First-principles data

| Crystal | Space group | System | Functional | Remark | Result |
|---|---|---|---|---|---|
| H at an interstitial site in amorphous Ga-Zn oxide (Ga:Zn = 2:1 at. ratio) | - | mean across sites | HSE06 (relaxed in HSE06) | a learned potential made the glass; probably too shallow; leaves out levels buried in the valence band, so may be too shallow | EKS(H, occupied) − EC at charge state -1 -2.71 eV |
| tungsten cobalt boride (WCoB) | #62 | crystal structure from r2SCAN, cell edges b, a, c in order of increasing length | r2SCAN + spin-orbit coupling + Boltzmann transport with a constant relaxation time | the same calculation in r2SCAN missed its lab check on Hall coefficients for a constant mean free path | low-field ordinary Hall constant at 295 K for a field applied along the a direction (positive if hole-like) 3.99 ×10⁻¹⁰ m³/C; ordinary RH at 295 K (H ∥ b, low-field limit, negative if electron-like) 9.70 ×10⁻¹⁰ m³/C; initial slope dρ_H/dB of the ordinary Hall resistivity at 295 K for B ∥ c (negative if electron-like) -16.6 ×10⁻¹⁰ m³/C; directional mean of the ordinary Hall coefficient for ωcτ ≪ 1 at 295 K (RH < 0 for electrons) -0.958 ×10⁻¹⁰ m³/C |
| gaseous HfF4(PH3) | - | name: tetrafluoro(phosphine)hafnium | ωB97M-V//ωB97X-D3(BJ) | - | Hf 5d character of the excess-electron orbital in the relaxed anion 29 %; H 1s character of the excess-electron orbital in the relaxed anion 24 %; P 3p character of the excess-electron orbital in the relaxed anion 18 %; Hf 6s character of the excess-electron orbital in the relaxed anion 8 %; F 2p character of the excess-electron orbital in the relaxed anion 4 %; contribution from outside the free atoms' occupied shells to the extra electron's orbital in the optimised anion 15 % |
| B on Si's site with added H near the interface of HfO2/SiO2 on Si0.75Ge0.25(001) strained to Si | - | depth 3.1 Å in Si0.75Ge0.25 from interface 1, upper Si0.75Ge0.25(001)/SiO2 interface | r²SCAN | one site in one model; not checked against measurements | E_pass (vs. H2 molecules, EF at Si0.75Ge0.25 midgap, exothermic if negative) 0.56 eV |